Task: estimate the r²SCAN result for PrBi7Sn6O24 (P1) (remark: 4f moments left out).
Answer: magnetic moment 0.0 μB per atom